Computed values

PBEsol on HSE06 geometries run on alpha-Al₂O₃ (R3̄c), defect pair of a Si dopant on an Al site and the H interstitial, charge -1, spin 1/2, about C3 symmetry, nucleus: O with 4 Al at 1.85 to 1.98 Å, 3.94 Å from the atom with the most spin, mean of 3 alike finished: isotropic hyperfine interaction with the oxygen-17 nucleus = -6.99 MHz, A_dip(¹⁷O) (A∥ = A_iso + 2A_dip) = -0.45 MHz, nuclear quadrupole coupling constant of ¹⁷O = 2.17 MHz, net spin within the atom's Voronoi cell = 0.003 electrons
DD-PBE0 on HSE06 geometries run on monoclinic HfO2 (P21/c), In on Hf's site next to a vacancy of O, charge 0, spin 1/2, on the O site with 3 Hf at a mean 2.08 Å, about C1 symmetry, nucleus: O with 4 Hf at 2.13 to 2.32 Å, 4.11 Å from the atom with the most spin (remark: this charge is never the stable one) finished: isotropic hyperfine interaction with the oxygen-17 nucleus = -14.5 MHz, A_dip(¹⁷O) (A∥ = A_iso + 2A_dip) = -3.99 MHz, nuclear quadrupole coupling constant of ¹⁷O = -0.88 MHz, net spin within the atom's Voronoi cell = 0.057 electrons
HSE06 hybrid DFT run on low quartz (SiO₂), defect pair of an As dopant on a Si site and the H interstitial, charge -1, spin 1/2, about C1 symmetry, nucleus: O with 1 H at 0.97 Å and 1 Si at 1.60 Å, 3.01 Å from the atom with the most spin (remark: this charge is never the stable one) finished: isotropic hyperfine interaction with the oxygen-17 nucleus = -5.42 MHz, A_dip(¹⁷O) (A∥ = A_iso + 2A_dip) = -2.06 MHz, nuclear quadrupole coupling constant of ¹⁷O = -7.29 MHz, η_Q = 0.45, net spin within the atom's Voronoi cell = 0.017 electrons, integrated s spin density inside the atomic PAW sphere = 0.001 electrons
DD-PBE0 on HSE06 geometries run on HfZrO4 (Pc), interstitial H next to interstitial O, polar orthorhombic phase, Hf and Zr in alternate (001) planes, charge 0, spin 1/2, about C1 symmetry, nucleus: O with 2 O at 2.05 to 2.30 Å, 2 Hf at 2.08 to 2.13 Å and 1 Zr at 2.23 Å, part of the defect and with the most spin (remark: this charge is never the stable one) finished: isotropic hyperfine interaction with the oxygen-17 nucleus = -50.2 MHz, A_dip(¹⁷O) (A∥ = A_iso + 2A_dip) = -89.7 MHz, nuclear quadrupole coupling constant of ¹⁷O = -8.20 MHz, net spin within the atom's Voronoi cell = 0.551 electrons
HSE06 hybrid DFT run on zircon-type HfSiO₄, F dopant on an O site, charge 0, spin 1/2, about Cs symmetry, nucleus: O with 1 Si at 1.61 Å and 2 Hf at 2.17 Å, 1.61 Å from the atom with the most spin (remark: this charge is never the stable one) finished: isotropic hyperfine interaction with the oxygen-17 nucleus = -66.5 MHz, A_dip(¹⁷O) (A∥ = A_iso + 2A_dip) = -9.28 MHz, net spin within the atom's Voronoi cell = 0.058 electrons, integrated s spin density inside the atomic PAW sphere = 0.007 electrons, N_p↑ − N_p↓ in the atom's PAW sphere = 0.038 electrons
r2SCAN on HSE06 geometries run on B4 ZnO, defect pair of a N dopant on an O site and the O vacancy, charge 0, spin 1/2, about Cs symmetry, nucleus: O with 4 Zn at 1.97 to 1.99 Å, 3.78 Å from the atom with the most spin (remark: this charge is never the stable one; in a test radical the isotropic part was over 25% off the all-electron value) finished: isotropic hyperfine interaction with the oxygen-17 nucleus = -18.9 MHz, A_dip(¹⁷O) (A∥ = A_iso + 2A_dip) = -4.39 MHz